DFT results

## reactant complex of the gas-phase protolysis SiCl(CH3)2(N(CH3)2) + HCl → SiCl2(CH3)(N(CH3)2) + CH4, singlet
ωB97M-V//ωB97X-D3(BJ) results
remark: not checked against measurements
enthalpy relative to the separated reactants at 298 K: -35.0 kJ/mol